A15 Ti3Hg (Pm-3n) / WC (remark: doubtful: the average over energy may be far from the value at the Fermi level itself, and can even change the other way) / density of states within about 0.2 eV of the Fermi level: 0.895 states/eV per atom
NbTi2Si6 (C222) / GGA-PBE / density of states within about 0.2 eV of the Fermi level: 0.310 states/eV per atom